Calculated properties

Crystal  Symmetry  System  Theory  Remark  Mean atomic volume [Å³/atom]
VRuTaO6  P42nm  -  DFT (PBEsol)  -  10.5
vanadium pentasulfide  P21/m  -  PET-MAD-S 1.6+D3(BJ) (machine-learned potential)  -  19.9
LaYCd2  Fm-3m  -  r2SCAN meta-GGA  -  28.4
CdZn3Se2STe  Cm  -  PET-OMAD-S (machine-learned potential)  -  24.3
In2GaN3  P-3m1  at 5 GPa  DFT (PBEsol)  -  11.2
Hg3S2Te  R3m  -  Stillinger-Weber (force field)  -  27.6
Rb3K3TeS2Se3  R3  -1.5% uniaxial strain along [1-100]  r2SCAN meta-GGA  -  37.0
copper(I) cyanide  R3m  -  PET-MAD-S 1.6+D3(BJ) (machine-learned potential)  -  15.7
MnFe2Ge3  Cmmm  -  HSE06 hybrid DFT  doubtful  16.2
Cd3Hg3Se5Te  P3m1  -  N12  -  30.0
MgZn8  I4/mmm  -  r2SCAN meta-GGA  -  14.9
magnesium hexafluorosilicate  Fm-3m  -  optB88-vdW  -  12.8
MgSn3  Pm-3m  -  r2SCAN meta-GGA  -  25.4
alpha-carbon monoxide  -  -  HSE06+D3  doubtful: two programs disagree under rVV10  22.0
hexagonal Pd2Ge  P-62m  -  DFT-LDA  -  14.4
CaPtN  P42/mmc  -  optB88-vdW  -  16.9
Pt2PdAl  P4/mbm  -  HSE06 hybrid DFT  -  14.7
SrCu2O2  I41/amd  -1% uniaxial strain along [001]  PBEsol+D3  -  13.8
Ag2HfSe3  Imm2  -  r2SCAN meta-GGA  -  27.5
CsAgZnTe2  I-4m2  -  PET-OMat-S+D3(BJ) (machine-learned potential)  -  30.9
In2Ga2Sb3As  P4mm  -  HISS  -  25.2
Sc4NO3  Pm-3m  -  DFT (PBEsol)  -  10.8
Ti2Pt2GeSi  R3m  -2% biaxial strain in the (0001) plane  r2SCAN meta-GGA  -  16.8
Ba4Zn3CdSn4  Imm2  -  MACE-MPA-0 (machine-learned potential)  -  33.0